formula; symmetry; theory; result
SrLaSn; P63/mmc; r²SCAN; "colour CIELAB (L*) 76; colour CIELAB (a*) -2; colour CIELAB (b*) 3; colour CIELAB (C*) 4"
RbCuInF6; Imma; r²SCAN; "electron mass (along a) 3.6 m_e; electron mass (along b) 18 m_e; electron mass (along c) 19 m_e"
Th7Co3; P63mc; r²SCAN; "permittivity at 633 nm (ε1) -15; permittivity at 633 nm (ε2) 29"
Cs2LiNiF6; C2/m; r2SCAN+U; net magnetic moment 0.10 μB/atom